* a-In-Ga-O (cation ratio In:Ga = 1:5), O atom (of a hydroxyl; neighbours Ga at 2.07 Å (which has 5 O), In at 2.24 Å (6 O), In at 2.26 Å (6 O); H at 0.978 Å; 0.98 Å from the defect) at interstitial H (charge +1; as a hydroxyl; nearest metals In at 2.4 Å, Ga at 2.5 Å, In at 2.6 Å, Ga at 3.0 Å and Ga at 3.4 Å): r²SCAN with half a core hole (remark: such values missed their lab check; a learned potential made the glass) O K-edge NEXAFS onset shift referenced to the same atom without the defect 1.87 eV, shift in the center of gravity of the O K-edge absorption relative to the same atom without the defect 1.19 eV
* underdense amorphous InGaZnO4 of density 4.75 g/cm³, O atom (neighbours Ga at 1.88 Å (which has 4 O), Ga at 1.91 Å (4 O), In at 2.29 Å (5 O); 2.28 Å from the defect) at an O vacancy (charge +2; the missing O was bonded to 2 In and 1 Ga; nearest metals In at 1.9 Å, In at 2.5 Å, Ga at 2.7 Å, Ga at 3.4 Å and In at 3.8 Å): LAK with a full core hole on r²SCAN geometries (remark: such values missed their lab check; a learned potential made the glass) O K-edge NEXAFS onset shift referenced to the same atom without the defect -0.58 eV, shift in the center of gravity of the O K-edge absorption relative to the same atom without the defect -0.33 eV
* a-Ga-Zn-O (cation ratio Ga:Zn = 1:1), O atom (of those within 4 Å) whose 1s level changes most at an O vacancy (charge +2): r²SCAN with half a core hole (remark: such values missed their lab check; a learned potential made the glass; most sites include a lasting rearrangement of the glass) mean change in the O K-edge absorption threshold of each atom on introducing the defect, over the 5 O atoms bonded to 3 Ga 0.08 eV, O K-edge XAS onset shift vs. the same atom without the defect (mean of the 5 sites with 3 Ga and 1 Zn nearest neighbors) 0.22 eV, O K-edge XAS onset shift vs. the same atom without the defect (mean of the 7 sites with 1 Ga and 2 Zn nearest neighbors) -0.50 eV, defect-induced shift of the O K-edge XANES centroid for the same atom (mean of 36 sites) -0.05 eV, shift in the centre of gravity of the O K-edge absorption with respect to the same atom in the absence of the defect, minimum across 36 sites -0.59 eV, shift in the center of gravity of the O K-edge absorption spectrum relative to the same atom in the defect-free structure, highest value among 36 sites 0.62 eV
* amorphous In-Ga-Zn oxide (In:Ga:Zn = 1:3:6), O atom (neighbours Zn at 1.91 Å (which has 4 O), In at 2.09 Å (5 O), In at 2.10 Å (5 O); 1.72 Å from the defect) at an O vacancy (charge +2; the missing O was bonded to 3 In and 1 Zn; nearest metals Zn at 2.4 Å, In at 2.4 Å, In at 2.5 Å, In at 2.7 Å and In at 2.9 Å): r²SCAN with a full core hole (remark: such values missed their lab check; a learned potential made the glass; includes a lasting rearrangement of the glass) O K-edge NEXAFS onset shift referenced to the same atom without the defect -0.64 eV, shift in the center of gravity of the O K-edge absorption relative to the same atom without the defect 0.42 eV